Computed values

AgHg2GaS4 in Pmn21 / PBEsol / ΔE_f: -0.34 eV per atom
TaSnS2Se2 in P-6m2 / PBEsol (remark: doubtful: it includes the strain energy of another functional's geometry) / ΔE_f: -0.45 eV per atom